{"formula": "Sn solute at the bcc Mo Σ13 (431)[-111] STGB", "case": "number of solute atoms per unit GB area = 0.99 nm⁻²", "xc": "PBEsol", "remark": "the same calculation in r2SCAN missed its lab check", "solute segregation energy from its most stable site in bulk Mo to the most favourable segregation site (negative for exothermic segregation) [eV]": -0.75}